First-principles data

formula; system; method; remark; net per-cycle Mo growth at 400 °C [atoms/nm²]
thermal atomic layer deposition of Mo on Mo(321) from Mo(CO)6 and CH3OH, with Mo(CO)6 dosed first; doses: 10 Pa for 2 s then 100 Pa for 10 s, with 5 s purges; a mean-field microkinetic model on r2SCAN+rVV10//rev-vdW-DF2 (worse than guessing on published processes); "this model missed its lab check; every site acts as a step edge in the model; the model has no sink for the precursor's carbon, so any that stays limits growth; saturation is unsure, as dense layers rebuild the surface; unlimited, CVD-like growth from an endless supply of gas, with solid C favoured"; 0.85